Simulation summary

With B3LYP-D4/C-PCM, we obtain for the second transition state in the aqueous cleavage of the Sn-O bond of Sn(OH)3-OSn(OH)3 (a cluster model of SnO2) by NH2OH (by its O) (3 further explicit waters, etchant at 1 mol/L, a path on which the metal first binds the new group; at this point: Sn-O breaks) a Sn–O_LG distance (LG: leaving group) of 3.421 Å and a magnitude of the imaginary wavenumber of 42 cm-1.